Calculated properties

formula & space group & case & theory & (+1/0) charge transition level above the VBM [eV] & (+1/0) charge transition level below the CBM [eV] \\
\hline
rhombohedral K₃Ag₃As₂ & R3̄m & substitutional Ba on the K site (BaK), Wyckoff position 6c at (0, 0, 0.41) & HSE06 & 1.61 & 0.03 \\